According to PET-MAD-S 1.6 (machine-learned potential), GeSi₂ (C2/m, No. 12) (+3% biaxial strain in the (001) plane, other dimensions held) has an elastic strain energy of 21.45 meV atom⁻¹ and a mean in-plane stress (negative in compression) of 5.135 GPa.

According to PBE+D3, ordered Ga₀.₅Al₁.₅O₃ (R3, No. 146) (+2.25% shear strain between [1-100] and [11-20]) (remark: doubtful: it includes the strain energy of another functional's geometry) has an elastic strain energy of 1.934 meV atom⁻¹.

At the DFT-PBEsol level, TaVO₅ (P2/m, No. 10) (+1% biaxial strain in the (001) plane) shows an elastic strain energy of 0.346 meV atom⁻¹ and a mean in-plane stress (negative in compression) of 0.619 GPa.

According to SevenNet-0 (machine-learned potential), TaWTe₈ (P422, No. 89) (-1.5% uniaxial strain along [001], other dimensions held) (remark: doubtful: it relaxed to a cell whose proportions differ from the given one's by over 8%) has an elastic strain energy of 0.714 meV atom⁻¹ and a uniaxial stress (tension positive) of -0.522 GPa.

At the PET-MAD-S 1.6 (machine-learned potential) level, ordered NbAs₀.₂₅P₀.₇₅ (Cm, No. 8) (+1.6% biaxial strain in the (100) plane) shows an elastic strain energy of 8.039 meV atom⁻¹ and a mean in-plane stress (negative in compression) of 4.818 GPa.

At the DFT (LDA) level, CdI2-type MgBr2 (P-3m1) (-0.5% biaxial strain in the (0001) plane) shows an elastic strain energy of 0.293 meV atom⁻¹ and a mean in-plane stress (negative in compression) of -0.381 GPa.

At the PET-OMAD-S (machine-learned potential) level, ZrW5N6 (P-31m) (-1% uniaxial strain along [1-100]) shows an elastic strain energy of 1.312 meV atom⁻¹ and a uniaxial stress (tension positive) of -4.238 GPa.

At the DFT (r2SCAN) level, AlBN₂ (Pmc2₁, No. 26) (+3% uniaxial strain along [100], other dimensions held) shows an elastic strain energy of 10.19 meV atom⁻¹ and a uniaxial stress (tension positive) of 13.85 GPa.

At the PET-OMat-S (machine-learned potential) level, SrCaRu₂O₆ (I4̄2m, No. 121) (+1.5% uniaxial strain along [110]) shows an elastic strain energy of 1.587 meV atom⁻¹ and a uniaxial stress (tension positive) of 2.806 GPa.

At the SevenNet-0+D3(BJ) (machine-learned potential) level, Sn₃SSe₅ (P3m1, No. 156) (+1% biaxial strain in the (0001) plane) shows an elastic strain energy of 1.431 meV atom⁻¹ and a mean in-plane stress (negative in compression) of 0.943 GPa.

According to rigid-ion Morse (force field), silica (SiO₂) (P3₁21, No. 152) (+3.6% biaxial strain in the (0001) plane) has an elastic strain energy of 8.815 meV atom⁻¹ and a mean in-plane stress (negative in compression) of 2.890 GPa.

According to DFT-PBE, ordered Sn₀.₄Si₀.₆C (Cm, No. 8) (+2.4% uniaxial strain along [010]) has an elastic strain energy of 6.948 meV atom⁻¹ and a uniaxial stress (tension positive) of 7.377 GPa.

According to SevenNet-0 (machine-learned potential), WTi2VO8 (Pmmm) (-1% uniaxial strain along [100]) (remark: doubtful: it relaxed to a cell whose proportions differ from the given one's by over 8%) has an elastic strain energy of 0.705 meV atom⁻¹ and a uniaxial stress (tension positive) of -2.014 GPa.

At the PET-OMat-S (machine-learned potential) level, HfCoNiSi₂ (I4̄m2, No. 119) (-1.5% biaxial strain in the (100) plane) shows an elastic strain energy of 5.383 meV atom⁻¹ and a mean in-plane stress (negative in compression) of -4.274 GPa.

At the PET-MAD-S 1.6 (machine-learned potential) level, HfWN (Cm, No. 8) (+2.25% shear strain between [100] and [001]) shows an elastic strain energy of 2.785 meV atom⁻¹ and a σ_shear of 3.044 GPa.

According to DFT (r2SCAN), a two-dimensional (2D) nanosheet of cadmium chloride (CdCl₂) (-1% biaxial strain in its plane) has an elastic strain energy of 1.854 meV atom⁻¹ and an average in-plane stress (tensile positive) of -0.449 N/m.

At the MACE-MPA-0 (machine-learned potential) level, CdMg₂ZnO₄ (Pm, No. 6) (+1.12% shear strain between [010] and [001]) shows an elastic strain energy of 0.158 meV atom⁻¹ and a σ_shear of 0.338 GPa.

At the DFT-PBE level, Zr3GeO8 (I-42m) (-2% uniaxial strain along [110]) shows an elastic strain energy of 3.816 meV atom⁻¹ and a uniaxial stress (tension positive) of -5.286 GPa.

At the SevenNet-0+D3(BJ) (machine-learned potential) level, In₅Ga₃Se₅S₃ (Pm, No. 6) (+3% biaxial strain in the (001) plane, other dimensions held) shows an elastic strain energy of 14.71 meV atom⁻¹ and a mean in-plane stress (negative in compression) of 2.704 GPa.

According to DFT-PBEsol, wurtzite BeO (P63mc) (-1% biaxial strain in the (0001) plane) has an elastic strain energy of 2.483 meV atom⁻¹ and a mean in-plane stress (negative in compression) of -5.496 GPa.

At the DFT-PBEsol level, CdZnSSe (P3m1, No. 156) (-2.25% biaxial strain in the (0001) plane, other dimensions held) shows an elastic strain energy of 10.31 meV atom⁻¹ and a mean in-plane stress (negative in compression) of -3.266 GPa.

At the PBE+D3(BJ) level, WMoSe3Te (P3m1) (-2.25% uniaxial strain along [1-100]) shows an elastic strain energy of 6.021 meV atom⁻¹ and a uniaxial stress (tension positive) of -4.114 GPa.

According to DFT-PBEsol, LiAg₇ (Fm3̄m, No. 225) (+1.5% shear strain between [001] and [110]) has an elastic strain energy of 0.690 meV atom⁻¹ and a σ_shear of 0.876 GPa.

At the MACE-MPA-0 (machine-learned potential) level, In₃AlSb₃As (Pm, No. 6) (+3.6% uniaxial strain along [010], other dimensions held) shows an elastic strain energy of 8.895 meV atom⁻¹ and a uniaxial stress (tension positive) of 2.363 GPa.